VTa5 (space group No. 123), [110] axis strained uniaxially by -1.5%; DFT (r2SCAN); wavenumber of the lowest-lying optical phonon at the Brillouin zone centre (negative if imaginary): 53.70 cm⁻¹
LiNbO3-type zinc metatitanate; WC (remark: doubtful: it includes the strain energy of another functional's geometry); formation energy per atom: -2.42 eV/atom; vs expt.: ZnTiO3 (R-3): formation enthalpy = -309.1 kcal/mol (298 K)
MgRbSbCl6 (space group No. 149); AM05; theoretical min. direct gap: 3.541 eV
CaMgBiH (space group P4/nmm); hybrid DFT (HSE06) (remark: without LO-TO splitting); highest optical phonon frequency at Γ: 765 cm⁻¹
VCu2 (space group P6/mmm); hybrid DFT (HSE06); DOS within ~0.2 eV of EF: 0.213 states/eV per atom; ⟨vF⟩: 5.337 10⁵ m/s
Mg2Pb2SnS5 (space group R3m), +2.4% uniaxial strain along [0001]; hybrid DFT (HSE06); volume per atom: 22.7 Å³ per atom
Lu4N2O3 (space group No. 12); vdW-DF-cx; theoretical band gap Eg: 1.80 eV
ordered Sn0.2Si0.8C (space group No. 44); hybrid DFT (HSE06); theoretical band gap Eg: 1.70 eV
MgNaBN2 (space group No. 119); AFQMC; cohesive energy: 4.476 eV/atom
InCdMoF6 (space group No. 149); DFT-PBEsol; total magnetic moment per atom: 0.33 μ_B/atom
TlK3F4 (space group No. 221); DFT (r2SCAN); crystallographic density Dx: 4.204 g/cm3; average nearest-neighbour interatomic distance: 2.698 Å; lattice parameter a: 5.396 Å; average nearest-neighbor distance around K (CN = 6): 2.698 Å
ZrWS2Te2 (space group P3m1); rVV10; formation energy per atom: -0.69 eV/atom